Calculated properties

Crystal  Space group  System  Functional  Remark  Result
gaseous InH3(NHMe2)  -  name: (dimethylamine)trihydridoindium  binary-encounter-Bethe (BEB) theory on G0W0 levels//ωB97X-D3(BJ)  not checked against measurements  total electron impact ionisation cross-section at 10 eV 0.110 Å²; total electron impact ionisation cross-section at 12 eV 1.00 Å²; total electron impact ionisation cross-section at 15 eV 2.50 Å²; total electron impact ionisation cross-section at 20 eV 5.54 Å²; total electron impact ionisation cross-section at 30 eV 9.97 Å²; total electron impact ionisation cross-section at 50 eV 13.6 Å²
amorphous ternary oxide containing gallium and zinc in a mole ratio of 2 to 1  -  Ga atom (bonded to 4 O at 1.82 to 1.91 Å) (the higher in coupling of 2 such), quenched structure 8, no defects  r²SCAN with semicore states  such values missed their lab check; a learned potential made the glass  NQCC C_Q for Ga-71 20.0 MHz
Si/Ti-terminated Ti$_{5}$Si$_{3}$(0001) with adsorbed SiCl$_{3}$I  -  -  optB88-vdW//rev-vdW-DF2  the same calculation in rev-vdW-DF2 missed its lab check on binding energies; the program warned about an electronic state  G$_{ads}$ (harmonic), 10 Pa, 200 °C -1.30 eV; G$_{ads}$ (harmonic), 10 Pa, 300 °C -1.04 eV; G$_{ads}$ (harmonic), 10 Pa, 400 °C -0.79 eV
tetragonal SrTiO$_{3}$(001) with TiO$_{2}$ termination, initially bare, after exchange of 5.0 O/nm², each for 2 F  -  1.21 nm² surface cell  HSE06//r²SCAN+rVV10  a rebuilt layer, which a real surface needn't reach; the slab may be too thin  ΔV$_{vac}$ relative to the unmodified surface, referenced to the bulk-like potential in the slab interior 0.80 eV
amorphous ternary oxide containing indium and zinc in a mole ratio of 1 to 5  -  Zn atom (bonded to 4 O; 3.15 Å from the defect) at interstitial H (charge -1; as a hydroxyl; nearest metals Zn at 2.5 Å, Zn at 2.5 Å, Zn at 2.5 Å, Zn at 2.6 Å and Zn at 3.1 Å)  DFT (r2SCAN)  such values missed their lab check; a learned potential made the glass; it may ionize in a larger cell; metals trap two of the electrons, and in HSE06 such forms are almost never as stable as charge +1  ⁶⁷Zn NMR quadrupolar coupling parameter C_Q 15.9 MHz; EFG asymmetry parameter η 0.67
MoP  P$\bar{6}$m2  Rh$_\text{Mo}$, Δμ$_{i}$ ≤ 0 and vacancy E$_{f}$ ≥ 0 as the only bounds on the rich limits, no limits from other compounds  DFT (r2SCAN)  not checked against measurements  dissolution energy of Rh from bulk Rh (Mo-rich) 1.12 eV; dissolution energy of Rh from bulk Rh (P-rich) -0.29 eV
In$_{2}$O$_{3}$ in the amorphous state  -  O atom (bonded to 4 In; 3.14 Å from the defect) at interstitial H (charge +1; as a hydroxyl; nearest metals In at 2.6 Å, In at 2.7 Å, In at 2.8 Å, In at 2.9 Å and In at 2.9 Å)  DFT (r2SCAN)  such values missed their lab check; a learned potential made the glass  ¹⁷O QCC (C_Q) 1.26 MHz; EFG asymmetry parameter η 0.65
AlNi  Pm$\bar{3}$m  K$_\text{Al}$, Δμ$_{i}$ ≤ 0 and vacancy E$_{f}$ ≥ 0 as the only bounds on the rich limits, no limits from other compounds  DFT (r2SCAN)  not checked against measurements  dissolution energy of K from bulk K (Ni-rich) 5.06 eV; dissolution energy of K from bulk K (Al-rich) 6.12 eV